* Mn2Se3S (space group Pm): r2SCAN+rVV10 net magnetic moment μ 1.00 μB per atom